Simulation summary

We ran LDA on r2SCAN+rVV10 geometries on a freestanding ZrO2 membrane with (111) faces and 6 cation layers, derived from the monoclinic P21/c polymorph (bare, doped with 1 Al for Zr and 1 interstitial H per 49 Å² cell, dopants in the middle layers) (remark: not checked against measurements) and found that its E_sol (from α-Al2O3 and H2O, releasing m-ZrO2) is 1.007 eV per Al and its doping-induced change in vacuum-level offset (absolute value) is 0.16 eV. When a slab model of the tetragonal HfO2 (101) surface (P42/nmc, free-standing, 6 cation layers) (indexed on a 3.6 × 3.6 × 5.2 Å cell, with 2 H2O taken up on each face, doped with 1 Al for Hf and 1 interstitial H per 45 Å² cell, dopants in the outermost cation layer at the face with the lower vacuum level before doping) is calculated with r2SCAN on r2SCAN+rVV10 geometries (remark: not checked against measurements; the doped film is only metastable), the E_sol (from α-Al2O3 and H2O, releasing m-HfO2) is -0.630 eV per Al.